Mn₃Fe₃Si₂B (P-62m, #189) by r²SCAN -> bulk modulus 155 GPa
Mn3RuN (P-4m2) by GGA-PBEsol -> bulk modulus 202 GPa
zavaritskite (BiOF) by r²SCAN -> bulk modulus 101 GPa
ScCoPdIn (P4/nmm) by r2SCAN+rVV10 -> bulk modulus 125 GPa
In₂HfTi₂Mo₄S₁₄ (P312, #149) by GGA-PBEsol -> bulk modulus 27 GPa
Ca₃Cu₈O₁₁ (P2/m, #10) by r2SCAN+U+rVV10 -> bulk modulus 119 GPa
Be₂PN₃ (Cmc2₁, #36) by r²SCAN -> bulk modulus 231 GPa
NiNb2N3 (P63/mcm) by r²SCAN -> bulk modulus 296 GPa
SrAgSb (P63/mmc) by r2SCAN+rVV10 -> bulk modulus 50 GPa
BaCr₄O₆ (P4/mmm, #123) by r²SCAN -> bulk modulus 168 GPa
Y3NiBSe7 (P63) by r²SCAN -> bulk modulus 63 GPa
LiFe₄N₄ (P2₁/m, #11) by r²SCAN -> bulk modulus 118 GPa